Simulation summary

- CH2OH adsorbed on IrAl(110) exposing both Al and Ir atoms: optB88-vdW//rev-vdW-DF2 (remark: the same calculation in rev-vdW-DF2 missed its lab check) formation energy referenced to gas-phase CH4, H2O and H2 0.69 eV
- BN adsorbed on CsCl-type RuSi(110) with Ru/Si termination: r²SCAN+rVV10//rev-vdW-DF2 (remark: the same calculation in rev-vdW-DF2 missed its lab check; the surface itself rearranges) formation energy referenced to gas-phase BH3, NH3 and H2 -0.19 eV
- one F atom replacing one O atom in amorphous In-Zn oxide (In:Zn atomic ratio 1:5), at an O site originally bonded to Zn at 1.90 Å, Zn at 1.91 Å, Zn at 1.92 Å, In at 2.30 Å, Fermi level at the conduction band minimum, against ½F2 and ½O2: HSE06 (relaxed in HSE06) (remark: a learned potential made the glass; not checked against measurements; one site in one model; may include the glass's own relaxation; the ion has left its site, so it's more like an interstitial near a neutral vacancy) energy required to form the defect in charge state -1 0.29 eV
- O interstitial in 1:2:1 (In:Ga:Zn) amorphous In-Ga-Zn oxide, at a site where it rests at charge 0 as a peroxide ion, with O bonded to Zn at 2.04 Å, Zn at 2.04 Å, Zn at 2.05 Å, and O bonded to Ga at 2.01 Å, In at 2.20 Å, Fermi level at the conduction band minimum, against ½O2: r²SCAN (remark: a learned potential made the glass; not checked against measurements, and a related check on crystals missed; one site in one model) energy required to form the defect in charge state 0 0.61 eV
- CHCHCCHCH adsorbed on CoSi2(110) exposing both Co and Si atoms: rev-vdW-DF2 (remark: this method missed its lab check) formation energy referenced to gas-phase CH4 and H2 4.50 eV
- F on O's site in amorphous Ga-Zn oxide (Ga:Zn = 2:1), at an O site originally bonded to Ga at 1.84 Å, Ga at 1.86 Å, Ga at 1.87 Å, Fermi level at the conduction band minimum, against ½F2 and ½O2: HISS (remark: a learned potential made the glass; not checked against measurements; one site in one model) energy required to form the defect in charge state +1 1.06 eV
- Cu(CF3C(O)CC(CF3)O)(vtms) adsorbed on Cu(111), vtms: vinyltrimethylsilane, SiC5H12: RPBE//rev-vdW-DF2 (remark: the same calculation in rev-vdW-DF2 missed its lab check; some starts fell apart, so it may be short-lived) formation energy (against Cu(s), CH4(g), SiH4(g), H2O(g), HF(g) and H2(g)) 16.84 eV
- surface-bound NH2 on aluminum-terminated θ-CuAl2(001): RPBE//rev-vdW-DF2 (remark: the same calculation in rev-vdW-DF2 missed its lab check) formation energy referenced to gas-phase NH3 and H2 -0.85 eV
- adsorbed Rh(c-CCHCHCHCH)(C2H4)2 on Rh(211): rev-vdW-DF2 (remark: this method missed its lab check) formation energy, ΔE_form, using solid Rh, CH4 gas and H2 gas as references 6.57 eV
- Zn(acac) adsorbed on Pt(111), acac: acetylacetonate: RPBE//rev-vdW-DF2 (remark: the same calculation in rev-vdW-DF2 missed its lab check) ΔEf [Zn(s), CH4(g), H2O(g), H2(g) reference] 5.43 eV
- CH3CCHCCH2 adsorbed on Si-terminated NiSi2(111): rev-vdW-DF2 (remark: this method missed its lab check) formation energy referenced to gas-phase CH4 and H2 4.60 eV
- SiOH on Ru(10-15): optB88-vdW//rev-vdW-DF2 (remark: the same calculation in rev-vdW-DF2 missed its lab check) formation energy referenced to gas-phase H2O, SiH4 and H2 -3.17 eV